Simulation summary

Within rev-vdW-DF2, the (110) surface of V8Au [I4/mmm] (18.8 Å film) is found to have a density of states within about 0.2 eV of the Fermi energy of 1.233 states/eV per atom. Within DFT (r2SCAN), a (100) thin film of AlMg$_{2}$Zn$_{2}$ (approximately 13 Å thick, indexed in the ordered unit cell, with Ca on the outermost Mg sites) is found to have a density of states within about 0.2 eV of the Fermi energy of 0.394 states/eV per atom. Within DFT-PBEsol, a (10-10)-oriented surface of AgIn$_{3}$Ir$_{2}$Y$_{3}$ [P-62m] (slab thickness = 6.6 Å) (remark: doubtful) is found to have a density of states within about 0.2 eV of the Fermi energy of 0.804 states/eV per atom. Within DFT (r2SCAN), a (0 0 1)-oriented surface of Ir$_{2}$Rh [I4/mmm] (slab thickness = 11.4 Å) is found to have a density of states within about 0.2 eV of the Fermi energy of 1.129 states/eV per atom. Within vdW-DF-cx, a (10-10)-oriented surface of Ca$_{2}$IrMg$_{3}$ [P6$_{3}$/mmc] (slab thickness = 15.3 Å) is found to have a density of states within about 0.2 eV of the Fermi energy of 0.610 states/eV per atom. Within DFT-PBEsol, the (110) surface of SrRhAuGa2 [P4/nmm] (4.4 Å film) is found to have a density of states within about 0.2 eV of the Fermi energy of 0.624 states/eV per atom. The (010) surface of MnPt3Cu [Cmcm] (9.2 Å film) was studied in HSE12s (remark: not the ground state), where its density of states within about 0.2 eV of the Fermi energy equals 0.299 states/eV per atom, its electron spin polarization in an energy window around E$_{F}$ equals -29.04 % and its maximum atom-resolved spin moment equals 4.441 μ_B. The (101) surface of Co2Fe [I4/mcm] (3.4 Å film) was studied in DFT-PBEsol, where its density of states within about 0.2 eV of the Fermi energy equals 1.206 states/eV per atom, its electron spin polarization in an energy window around E$_{F}$ equals -69.56 % and its maximum atom-resolved spin moment equals 2.869 μ_B. Within DFT-PBEsol, Co$_{2}$Pd [P-62m] is found to have a density of states within about 0.2 eV of the Fermi energy of 0.863 states/eV per atom, an electron spin polarization in an energy window around E$_{F}$ of -69.69 % and a maximum atom-resolved spin moment of 1.819 μ_B. A (0 1 0)-oriented surface of Co$_{2}$LaZn$_{5}$ [Immm] (slab thickness = 3.6 Å) was studied in BEEF-vdW (remark: doubtful), where its density of states within about 0.2 eV of the Fermi energy equals 0.700 states/eV per atom. Within hybrid DFT (HSE06), Ni$_{4}$W [I4/m] is found to have a density of states within about 0.2 eV of the Fermi energy of 0.521 states/eV per atom. Within r²SCAN+SOC, BaGaSbF [P4/nmm] is found to have a density of states within about 0.2 eV of the Fermi energy of 0.177 states/eV per atom. Within DFT (LDA), a (1 1 0)-oriented surface of As$_{4}$Sc$_{5}$Se [I4/m] (slab thickness = 6.0 Å) is found to have a density of states within about 0.2 eV of the Fermi energy of 0.400 states/eV per atom. CoCu4Al5 [C2/m] was studied in DFT (LDA), where its density of states within about 0.2 eV of the Fermi energy equals 0.331 states/eV per atom. A (1 0 0)-oriented surface of C$_{4}$Ti$_{3}$W [I4/mmm] (slab thickness = 4.3 Å) was studied in r²SCAN+SOC (remark: doubtful), where its density of states within about 0.2 eV of the Fermi energy equals 0.367 states/eV per atom. Within BEEF-vdW, a (100) thin film of Al$_{2}$GaLaPd (~9 Å slab cut parallel to {100} of the tetragonal parent structure, with Si occupying the outermost Al sites) is found to have a density of states within about 0.2 eV of the Fermi energy of 0.541 states/eV per atom. TiNiAl6 [C2/m] was studied in DFT (LDA), where its density of states within about 0.2 eV of the Fermi energy equals 0.423 states/eV per atom. F$_{2}$OSb$_{2}$Sr$_{2}$Zr$_{2}$ [I4/mmm] was studied in BLYP, where its density of states within about 0.2 eV of the Fermi energy equals 0.336 states/eV per atom. A (1 0 0)-oriented surface of Mo$_{3}$Ti$_{2}$ [C2/m] (slab thickness = 6.3 Å) was studied in DFT (r2SCAN), where its density of states within about 0.2 eV of the Fermi energy equals 1.203 states/eV per atom. A (11-20)-oriented surface of ScSe$_{2}$Y [R3m] (slab thickness = 5.7 Å) was studied in BEEF-vdW, where its density of states within about 0.2 eV of the Fermi energy equals 0.675 states/eV per atom. Within GAM, the (110) surface of Ta3WMo2 [P4/mmm] (9.0 Å film) is found to have a density of states within about 0.2 eV of the Fermi energy of 0.862 states/eV per atom. A (10-11)-oriented surface of GaGeSb [R-3m] (slab thickness = 14.5 Å) was studied in r²SCAN+D3(BJ)+SOC, where its density of states within about 0.2 eV of the Fermi energy equals 0.277 states/eV per atom. Within DFT (r2SCAN), a (0 0 1)-oriented surface of AuLaPd$_{2}$ [Pmma] (slab thickness = 6.8 Å) is found to have a density of states within about 0.2 eV of the Fermi energy of 0.527 states/eV per atom. Within DFT-PBEsol, the (010) surface of Zr2Ti3Si4 [P21/c] (13.5 Å film) is found to have a density of states within about 0.2 eV of the Fermi energy of 0.751 states/eV per atom.